Simulation summary

crystal  symmetry  functional  total magnetic moment per atom [μB per atom]
NiHgO₂  R3̄m  r2SCAN+U  0.0
In₂MnSeS₃  P1  r2SCAN+rVV10  0.0
VU₂K₂Se₆  C2/m  r2SCAN+rVV10  0.6
TaMn₃Li₄S₈  R3̄m  r2SCAN  0.3
Ru4RhGa5  P4/mmm  r2SCAN  0.0
Y2AgSi2  C2/m  r2SCAN  0.0
Gd3N2S  P-3m1  r2SCAN  1.2
RuCs₂Br₂F₄  Fmmm  r2SCAN+rVV10  0.0
Pt₂MnLa  R3̄m  r2SCAN  0.0
CrMn₂NaF₈  Cmmm  r2SCAN+U  1.1
NpCrOSe₂  C2/m  r2SCAN  1.4
AuMn₂  I4/mmm  r2SCAN  0.0